DFT results

## adsorbed TiF<sub>2</sub> + adsorbed H → adsorbed TiF + adsorbed HF on Al-terminated Al<sub>3</sub>Ti(110)
rev-vdW-DF2 results
remark: the saddle is only one stage's, and another may be higher; DFT didn't follow the whole path
TS Ti···F distance (bond cleavage): 2.10 Å
r(F···H) of the newly forming bond in the transition structure: 1.11 Å
imaginary frequency of the transition state (magnitude, rigid slab): 586 1/cm
Bader charge on the adsorbate in the transition state (net): 0.19 e
change in forward activation energy on including zero-point energy: -0.06 eV

## CH<sub>3</sub>NH/CoAl(110) with mixed Al/Co termination
rev-vdW-DF2 results
remark: this method missed its lab check
formation energy w.r.t. CH<sub>4</sub>(g) + NH<sub>3</sub>(g) + H<sub>2</sub>(g): 0.30 eV

## 4H-silicon carbide, O<sub>i</sub>–N<sub>i</sub> center, 4H polytype, charge 0, spin 1/2, about Cs symmetry, nucleus: Si with 1 N at 1.72 Å and 3 C at 1.84 to 1.88 Å, 1.72 Å from the atom with the most spin
r2SCAN on HSE06 geometries results
remark: this charge is never the stable one
net spin within the atom's Voronoi cell: -0.001 electrons

## a-SiO<sub>2</sub> (4.1 OH/nm²), reaction [C5H15N2Si]* + Ru(tmm)(CO)3 → [C5H15N2Si]Ru(tmm)(CO)2* + CO (Ru(tmm)(CO)3 = tricarbonyl(trimethylenemethane)ruthenium) at a full inhibitor layer of tris(dimethylamino)(methyl)silane (bound by SiMe(NMe2)3 + H* → SiC5H15N2* + C2H7N; 1.4 per nm²), less one molecule per cell,, surface cell area 1.45 nm², p = 10 Pa
transition-state theory on rev-vdW-DF2//r2SCAN+rVV10 results
remark: not checked against measurements; an unconfirmed saddle; one patch of a glass that a learned potential made; the slab has a lower form; with estimated vibrations
log10(k/s⁻¹) from the adsorbed state at 250 °C: -11.8

## elementary step NH<sub>2</sub>* + * → NH* + H* on Mo(321)
r2SCAN+rVV10//rev-vdW-DF2 results
remark: not checked against measurements
reaction energy for separately adsorbed reactants and products: -0.48 eV

## the gas-phase dissociation BH2(NHtBu) → BH(NHtBu) + H
r2SCAN-D4//ωB97X-D3(BJ) results
remark: not checked against measurements
bond dissociation energy at 0 K: 4.24 eV

## glassy HfO<sub>2</sub>, reaction Hf-O + HBr → Hf-Br + H-O of one molecule with one Hf-O bond, one typical site with d(Hf–O) = 2.26 Å, CN(attacked Hf) = 7 O, CN(leaving O) = 4 Hf, ∠Hf–O–Hf = 103°, 114° and 137° to this bond
PBE0-D3(BJ) on r2SCAN+rVV10 geometries results
remark: the same calculation in r2SCAN+rVV10 missed its lab check on reaction energies; a learned potential made the glass; other bonds change too; the search is unsure in glasses with a metal; the molecule falls apart with no barrier; includes a lasting rearrangement of the glass
ΔE<sub>rxn</sub> (vs. free molecule + empty glass, negative = favourable): 2.34 eV

## gaseous HfCp(OH)2, name: (cyclopentadienyl)dihydroxohafnium
r2SCAN-D4//ωB97X-D3(BJ) results
remark: not checked against measurements
vertical ionization potential: 6.05 eV
adiabatic ionization energy: 5.95 eV
electron affinity E(optimized neutral) − E(optimized anion): 0.06 eV
VDE (anion): 0.55 eV